Computed values

r²SCANh gives Sc2InGaAl4O12 (P1) (remark: doubtful: it includes the strain energy of another functional's geometry) a mixing energy relative to ScGaAl2O6 and ScInAl2O6 in the Cm structure of 0.993 meV per atom.